Computed values

According to transition-state theory on HSE06-D3(BJ)//r2SCAN+rVV10, the reaction GeH4(g) → GeH3* + H* (dissociative adsorption) at two neighbouring top atoms (bare Si and bare Si) on otherwise H-covered Si(111) (1.15 nm² cell) (remark: r2SCAN+rVV10 missed its lab check on barriers) has a log10 of the rate in s⁻¹ per unoccupied site for gas-phase reactant at 1 Torr crossing the barrier at 400 °C of 3.7, a log10 of the rate in s⁻¹ per unoccupied site for gas-phase reactant at 1 Torr crossing the barrier at 600 °C of 3.6, a log10 of the rate in s⁻¹ per unoccupied site for gas-phase reactant at 1 Torr crossing the barrier at 800 °C of 3.5, a log10 of the rate in s⁻¹ per unoccupied site for gas-phase reactant at 1 Torr crossing the barrier at 1000 °C of 3.5, a log₁₀ of the first-order rate constant for reaction from the adsorbed state, in s⁻¹, at 400 °C of 10.7 and a log₁₀ of the first-order rate constant for reaction from the adsorbed state, in s⁻¹, at 600 °C of 10.9. According to transition-state theory on HSE06-D3(BJ)//r2SCAN+rVV10, the etch step (*CH2)(*O)2SiF + H(g) → (*O)2SiF• + *CH3 (H• breaking the Si-C back bond, from the C side; CH2 in place of one of the site's O neighbours) on hydroxylated α-cristobalite SiO2(101) with 4.9 single silanols per nm² (1.63 nm² cell) (remark: this method missed its lab check on barriers; semilocal DFT tends to lower or remove radicals' barriers) has a base-10 logarithm of the forward rate per unoccupied site in s⁻¹, from the gas at 1 Torr, 25 °C of -18.5, a base-10 logarithm of the forward rate per unoccupied site in s⁻¹, from the gas at 1 Torr, 250 °C of -8.4 and a base-10 logarithm of the forward rate per unoccupied site in s⁻¹, from the gas at 1 Torr, 600 °C of -3.0.